Simulation summary

formula  space group  observed  functional  result
ScZrGa  P4/nmm  -  GGA-PBEsol  C33 133.8 GPa; C44 63.72 GPa; orientationally averaged unscreened plasma frequency 2.991 eV; bare in-plane plasma frequency ωp,ab 3.418 eV; c-axis Drude plasma frequency 1.863 eV; bulk resistivity × MFP, directional mean 19.10 10⁻¹⁶ Ω m²
TiCuIn  P63/mmc  -  HSE06  C33 190.5 GPa; C44 52.99 GPa; Voigt-Reuss-Hill Poisson ratio ν_VRH 0.278; longitudinal sound velocity vl (polycrystalline) 5.059 km/s; polycrystalline shear wave velocity 2.806 km/s; Debye temperature from elastic constants 364.2 K
InGa4P2Sb3  I-4m2  -  r²SCAN  C33 96.74 GPa; C44 43.00 GPa; Voigt-Reuss-Hill Poisson ratio ν_VRH 0.253; empirical-model Hv 5.482 GPa; longitudinal sound velocity vl (polycrystalline) 4.609 km/s; polycrystalline shear wave velocity 2.651 km/s
GaGeBi  R-3m  -  GGA-PBEsol  C33 90.73 GPa; C44 19.97 GPa; Voigt-Reuss-Hill Poisson ratio ν_VRH 0.307; longitudinal sound velocity vl (polycrystalline) 3.325 km/s; polycrystalline shear wave velocity 1.754 km/s; Debye temperature from elastic constants 190.7 K
HfZr2Al  P4/mmm  -  HSE06  C33 163.9 GPa; C44 87.05 GPa; Voigt-Reuss-Hill Poisson ratio ν_VRH 0.244; longitudinal sound velocity vl (polycrystalline) 4.964 km/s; polycrystalline shear wave velocity 2.888 km/s; Debye temperature from elastic constants 347.2 K
Hf2PtSe4Te2  P3m1  -  r2SCAN+rVV10  C33 32.84 GPa; C44 11.86 GPa; Voigt-Reuss-Hill Poisson ratio ν_VRH 0.228
Y2Pt3PdAl2  P3m1  -  GGA-PBEsol  C33 189.2 GPa; C44 54.82 GPa; Voigt-Reuss-Hill Poisson ratio ν_VRH 0.333; longitudinal sound velocity vl (polycrystalline) 4.398 km/s; polycrystalline shear wave velocity 2.199 km/s; Debye temperature from elastic constants 279.0 K
CaPt3Al2  P6/mmm  -  GGA-PBEsol  C33 295.7 GPa; C44 70.59 GPa; ω_max(Γ) of the simulation cell 399.7 cm^-1; Voigt-Reuss-Hill Poisson ratio ν_VRH 0.268; longitudinal sound velocity vl (polycrystalline) 4.864 km/s; polycrystalline shear wave velocity 2.737 km/s
SiO2  I4_1/amd  SiO2 (alpha-quartz, P3121): Debye temperature 572 K (single crystal, 298 K, from elastic constants); SiO2 (amorphous): Poisson's ratio 0.17; SiO2 (amorphous, fused quartz): transverse speed of sound 3765 m/s (293 K); SiO2 (quartz, P3121): longitudinal speed of sound 6000 m/s (average over directions)  GGA-PBEsol  C33 354.3 GPa; C44 162.6 GPa; Voigt-Reuss-Hill Poisson ratio ν_VRH 0.230; longitudinal sound velocity vl (polycrystalline) 10.75 km/s; polycrystalline shear wave velocity 6.365 km/s; Debye temperature from elastic constants 1023 K
Pb2GeSi9  P3m1  -  GGA-PBEsol  C33 139.3 GPa; C44 29.87 GPa; Voigt-Reuss-Hill Poisson ratio ν_VRH 0.299; longitudinal sound velocity vl (polycrystalline) 5.106 km/s; polycrystalline shear wave velocity 2.734 km/s; Debye temperature from elastic constants 320.4 K
MgAl2GeN4  I-42m  -  vdW-DF-cx  C33 214.5 GPa; C44 145.7 GPa; Voigt-Reuss-Hill Poisson ratio ν_VRH 0.266; longitudinal sound velocity vl (polycrystalline) 8.758 km/s; polycrystalline shear wave velocity 4.946 km/s; Debye temperature from elastic constants 728.9 K
Rh2In2Sn  P-3m1  -  GGA-PBEsol  C33 226.7 GPa; C44 53.82 GPa; orientationally averaged unscreened plasma frequency 5.234 eV; bare in-plane plasma frequency ωp,ab 5.611 eV; c-axis Drude plasma frequency 4.384 eV; bulk resistivity × MFP, directional mean 12.46 10⁻¹⁶ Ω m²